DFT results

According to PBEsol, ScCu₄Cd (F-43m, No. 216) (remark: without LO-TO splitting) has a highest zone-center phonon frequency of 315 cm⁻¹. According to PET-OMAD-S (machine-learned potential), In₂Ga₂AlP₅ (R3m, No. 160) has a shear modulus (Hill average) of 35.66 GPa, a Young's modulus (Hill average) of 91.93 GPa, an elastic constant C11 of 125.9 GPa, an elastic constant C12 of 48.59 GPa, an elastic constant C13 of 40.72 GPa and an elastic constant C33 of 141.6 GPa. At the PET-OMAD-S (machine-learned potential) level, BiCuHfS4 (Imma) shows a lowest optical phonon at the zone centre (negative if imaginary) of 39.85 cm⁻¹, a mean lattice thermal conductivity at 300 K of 3.439 W/(m K) and a mean lattice thermal conductivity at 300 K with a single isotope of each element of 3.445 W/(m K). According to PBEsol, BaRaTe6 (P-4) (remark: doubtful) has a hole mass (harmonic mean over directions) of 0.496 m_e. At the PBEsol level, Al₃B₂As₅ (Imm2, No. 44) shows a volume of 18.8 Å³ per atom. At the PBEsol level, Ba₂MgCdAu₄Zn₂ (C222, No. 21) shows a density of states within about 0.4 eV of the Fermi level of 0.453 states/eV per atom, a shear modulus (Hill average) of 17.24 GPa, a Young's modulus (Hill average) of 47.30 GPa, a highest zone-centre vibration of the computed cell of 245.5 cm⁻¹, an energy of mixing from BaMgAu2Zn and BaCdAu2Zn in the I-4m2 structure of -2.135 meV/atom and a Poisson's ratio (Hill average) of 0.372. According to optB88-vdW, SnP (C2/m) has a volume of 26.5 Å³ per atom. At the SCAN+rVV10 level, MgY₃O (Pm-3m, No. 221) (at the lattice parameters of MgLa₃O) shows a calculated band gap of 0.00 eV.